First-principles data

Cl-decorated dangling bond on an As atom bonded to two Ga and one In near the interface between Al$_{2}$O$_{3}$ and the In$_{0.5}$Ga$_{0.5}$As(110) substrate, 1.0 Å into In$_{0.5}$Ga$_{0.5}$As from interface 2, bottom In$_{0.5}$Ga$_{0.5}$As (110) face / Al$_{2}$O$_{3}$ by HSE06 (remark: one site in one model; one charge is only metastable; a lower structure may be missing; the passivant doesn't stay bonded at the defect; the defect moves or rebonds away from this site; this method missed its lab check) -> E(-1/-2) − E$_{V}$, with E$_{V}$ of In$_{0.5}$Ga$_{0.5}$As 0.92 eV